DFT results

DFT-r2SCAN run on Mg3AuZn8 (space group R3m, rhombohedral), substitutional Ga impurity at the Zn site (site 2 of 4), with 12.5% gallium finished: length of lattice vector a = 5.111 Å, cell length c = 25.23 Å, mean distance between the dopant and its 6 nearest neighbours = 2.601 Å, atomic volume change ΔΩ/Ω0 = 1.572 %
DFT-r2SCAN run on Ca3Cu2Zn2Sb4 (space group P-3m1) finished: length of lattice vector a = 4.442 Å, cell length c = 15.64 Å